Simulation summary

Crystal; Space group; measured; Theory; Remark; Formation energy per atom [eV/atom]
Ti3VS3Se5; P3m1; -; GAM; doubtful: it includes the strain energy of another functional's geometry; -0.50
Ba2SrCaSe3S; P1; -; PBEsol; -; -2.06
orthorhombic CaMgTi4O10; Amm2; -; HSE06; -; -3.12
AlNbRu2Co2; Imm2; -; r2SCAN; -; -0.07
hexagonal Ba4PdCuZn2; P-6m2; -; r2SCAN+D3(BJ); -; -0.24
tetragonal Sb5Te2; I4/mmm; -; PET-OMat-S (machine-learned potential); doubtful: it includes the strain energy of another functional's geometry; 0.20
tetragonal OsIn3; P42/mnm; -; r2SCAN; -; -0.08
cubic Mg2SnSe4; Fd-3m; -; HSE06; -; -0.93
rhombohedral HfMo2C2; R-3m; -; RPA@r2SCAN; doubtful: it includes the strain energy of another functional's geometry; -0.43
tetragonal Cd2MgS3; I4/mmm; -; r2SCAN; -; -1.01
MgLi2SiS4; Ama2; -; vdW-DF3-opt1; doubtful: it includes the strain energy of another functional's geometry; -1.11
hexagonal Ta3Pd2PtIn3; P-62m; -; LDA; doubtful: it includes the strain energy of another functional's geometry; -0.14
CSe2; Pna21; -; rVV10; -; 0.68
monoclinic K4HClBr2; P2/m; -; PET-OMAD-S (machine-learned potential); -; -1.46
tetragonal LaMnIn5; P4/mmm; -; AM05; doubtful: it includes the strain energy of another functional's geometry; -0.24
monoclinic Fe2Pt3Cu2; C2/m; -; PBEsol; -; -0.10
tetragonal Cr3NiAl4; P4/mmm; -; r2SCAN; -; -0.25
orthorhombic WVRe2Te8; Imm2; -; r2SCAN+rVV10; -; -0.03
trigonal V3MoAl2C2; P3m1; -; PBEsol; -; -0.47
CeHI2; P63/mmc; -; r2SCAN+D3(BJ); -; -1.51
orthorhombic TaW2B4; Immm; -; LDA; -; -0.56
trigonal Pt2PdSe6; P-31c; -; OFR2; doubtful: it includes the strain energy of another functional's geometry; -0.40
monoclinic Ga3AlN3As; Pm; -; r2SCAN; -; -0.55
CuInSeS; P-4; -; PBEsol; -; -0.46
rutile TaO2; P42/mnm; -; RPA@r2SCAN; -; -2.71
orthorhombic CuZn; Pmmn; CuZn (Pm-3m): formation enthalpy -23 kJ/mol; SevenNet-l3i5 (machine-learned potential); -; -0.08
orthorhombic Ti3Rh6SnPb2; Immm; -; MACE-MPA-0 (machine-learned potential); -; -0.54
orthorhombic Cu2GeS2Te; Imm2; -; HSE06; -; -0.34
rhombohedral cadmium hexafluorozirconate; R-3; -; mBEEF; -; -3.43
orthorhombic FeIrSe3; Cmc21; -; SevenNet-l3i5 (machine-learned potential); -; -0.20
tetragonal CeNi2P2; I4/mmm; -; LDA; doubtful: it includes the strain energy of another functional's geometry; -1.09
monoclinic MgTiVO4; Cm; -; r2SCAN; not the ground state; -2.93